First-principles data

1. In at a Σ = 7 (321)[-111] symmetric tilt boundary in BCC Mo, solute on the Mo site 1.8 Å away from the interface plane, boundary area of 0.93 nm² per solute atom: r2SCAN meta-GGA (remark: this method missed its lab check) E_seg vs. substitutional solute in bulk Mo (E_seg < 0: segregation favored) -0.23 eV